Simulation summary

Crystal	Symmetry	System	Method	Remark	Result
monoclinic (P21/c) Hf0.5Zr0.5O2 with Sm on 18.8% of the cation sites and compensating vacancies on 4.69% of the O sites	-	stress-free, one quasi-random Hf13Zr13Sm6O61 cell	LDA	-	mean strain-clamped static permittivity, electronic plus ionic 18.0; smallest eigenvalue of the static εr tensor at zero strain change 15.9; intermediate principal static dielectric constant at constant strain 18.6; largest principal static dielectric constant at fixed strain 19.6
non-crystalline In-Zn oxide of metal composition In:Zn = 1:5	-	O atom (bonded to 5 Zn; 2.92 Å from the defect) at interstitial H (charge -1; as H on metal; nearest metals Zn at 1.6 Å, In at 2.1 Å, Zn at 2.6 Å, Zn at 3.2 Å and Zn at 3.2 Å)	HSE06 on r2SCAN geometries	such values missed their lab check; a learned potential made the glass; usually not the lowest form at this charge	nuclear quadrupole coupling constant C_Q of ¹⁷O 1.22 MHz
Be + Cr system (two neutral atoms in free space)	-	most stable electronic state found within the spin-unrestricted approach	scalar-relativistic MP2	unlike r2SCAN's	number of unpaired electrons (nα − nβ) at r = 1.2 Å 0.00; number of unpaired electrons (nα − nβ) at r = 1.6 Å 6
clean (100) surface of TiN	-	reaction RuO4 → RuO3* + O* at a full inhibitor layer of acetylacetone (enol) (bound by Hacac → C5H7O2* + ½ H2; 3.4 per nm²), less one molecule per cell,, surface cell area 1.78 nm²	optB88-vdW//r2SCAN+rVV10	not checked against measurements; from a constrained structure, not a true saddle; its electronic state is in doubt; other bonds change too	apparent activation energy relative to the separated reactants -6.01 eV; TS energy on the inhibited surface relative to that on the uninhibited surface, each at its best site 0.06 eV
freestanding (001)-oriented HfO2 thin film 8 cation layers thick, cut from the ferroelectric orthorhombic Pca2_1 phase	-	polar axis [001], no adsorbates, faces labeled by the initial (as-cut) polarization direction	r2SCAN+rVV10	not checked against measurements; the film left that phase as it relaxed, and what it became depends on the search	cation Bader charge averaged over cation layer 1 (layer 1 at the positive polar face) 2.58 e; cation Bader charge averaged over cation layer 2 (layer 1 at the positive polar face) 2.65 e; cation Bader charge averaged over cation layer 3 (layer 1 at the positive polar face) 2.65 e; cation Bader charge averaged over cation layer 4 (layer 1 at the positive polar face) 2.65 e; cation Bader charge averaged over cation layer 5 (layer 1 at the positive polar face) 2.65 e; cation Bader charge averaged over cation layer 6 (layer 1 at the positive polar face) 2.65 e
Sr3Zr2O7 member of the Ruddlesden-Popper homologous series	-	cell and ions fully relaxed at 0 GPa, Cmc2₁, Ruddlesden-Popper prototype axes ordered a ≤ b	PBEsol	not checked against measurements	mean metal–anion–metal bridging angle between octahedra 156.6 degrees; largest deviation of α, β or γ from 90° 0.1 degrees
Cl + Bi system (two neutral atoms in free space)	-	head-on approach along the lowest potential curve found, at the stated c.m. energy	scalar-relativistic CCSD(T)	not checked against measurements; lacks spin-orbit coupling, which matters here	apsis of the collision at 1 eV 1.912 Å; apsis of the collision at 3 eV 1.833 Å; apsis of the collision at 10 eV 1.665 Å; apsis of the collision at 30 eV 1.442 Å; apsis of the collision at 100 eV 1.146 Å
MoF6 on β-Si3N4(0001) with surface coverages of 6.0 OH/nm² and 6.0 NH/nm²	-	0.67 intact molecules per nm²	RPA+rSE@PBEsol//r2SCAN+rVV10	not checked against measurements; the surface is metastable, as it has a lower form; a bond of the surface opens	adsorption energy (negative if bound) -0.39 eV
Al2O3	-	O recoil, corundum phase, site bonded to 4 aluminum atoms, 190-atom box at 0 K, knock-on in the [-0.77 -0.23 1 0.05] direction, 53° from head-on with a bonded neighbor, initial line of flight missing the oxygen atom 2.5 Å ahead by 0.6 Å	r2SCAN molecular dynamics	-	maximum kinetic energy of any atom other than the PKA at a recoil energy of 11.9 eV 2.6 eV; maximum kinetic energy of any atom other than the PKA at a recoil energy of 14.3 eV 3.3 eV; maximum kinetic energy of any atom other than the PKA at a recoil energy of 17.2 eV 4.2 eV; maximum kinetic energy of any atom other than the PKA at a recoil energy of 20.6 eV 4.9 eV; maximum kinetic energy of any atom other than the PKA at a recoil energy of 22.6 eV 5.0 eV; maximum kinetic energy of any atom other than the PKA at a recoil energy of 24.8 eV 4.9 eV
Cu	Fm-3m	substitutional Ti dopant	RPBE	the same calculation in PBEsol missed its lab check	Ω_rel 5.0 Å^3; slope of the defect formation energy versus biaxial strain in the (111) plane (tensile positive) -51 meV/%; strain coefficient of the formation energy for uniaxial stress along [100], tension positive -7 meV/%
bare Ru(0001)	-	surface Ru atom (bonded to 9 Ru, and to O of the adsorbate; 0.1 Å above the adsorbate-free surface's top heavy atom) beside intact adsorbed acetic acid, coverage 0.99 per nm²	r2SCAN on r2SCAN+rVV10 geometries	-	Bader charge on Ru in the ground state 0.14 e; Bader charge on Ru in the core-hole state, including the charge of the hole -0.14 e
single gas-phase pair of neutral Hg atoms	-	zero of energy at infinitely separated atoms, lowest electronic state obtained	scalar-relativistic r2SCAN	not checked against measurements	V(r = 1 Å) 396.7 eV; V(r = 1.1 Å) 257.4 eV; V(r = 1.2 Å) 168.4 eV; V(r = 1.3 Å) 111.9 eV; V(r = 1.4 Å) 75.19 eV; V(r = 1.5 Å) 50.10 eV